DFT results

InGaZnO$_4$ (amorphous, quench rate = 270 K/ps), O atom (neighbours Ga at 1.85 Å (which has 4 O), Ga at 1.96 Å (4 O), Zn at 2.00 Å (4 O); 2.29 Å from the defect) at an O vacancy (charge +2; the missing O was bonded to 1 In, 1 Ga and 1 Zn; nearest metals In at 1.9 Å, Zn at 2.0 Å, Ga at 2.5 Å, Ga at 3.1 Å and Ga at 3.3 Å), 1 eV line broadening, absolute energy scale set by the measured peak of ZnO by r²SCAN with half a core hole (remark: such values missed their lab check; a learned potential made the glass) → photon energy at which the O K-edge absorption cross section first reaches 0.25 Mb 532.24 eV, center of gravity of the O K-edge absorption from 528 to 548 eV 538.84 eV, O K-edge XANES peak energy (peak 1 of 4) 534.7 eV, position of the 2nd of 4 oxygen K-edge absorption peaks 536.6 eV, energy position of peak 3 of 4 in the O K-edge absorption spectrum 541.5 eV, 4th peak energy in O K-XANES (of 4 peaks) 546.6 eV